Calculated properties

Q: What does PBEsol on HSE06 geometries give for niobium incorporated on the silicon sublattice in α-quartz SiO2 (charge -1, spin 1, about C2 symmetry, nucleus: O with 1 Si at 1.58 Å and 1 Nb at 1.97 Å, 1.97 Å from the atom with the most spin, mean of 2 alike)?
A: The ¹⁷O hyperfine coupling (A_xx + A_yy + A_zz)/3 is 3.17 MHz, the ¹⁷O dipolar hyperfine coupling T (A∥ = a_iso + 2T) is -2.09 MHz, the ¹⁷O NQCC is -2.46 MHz and the integrated spin magnetization in the atom's Voronoi volume is 0.086 electrons.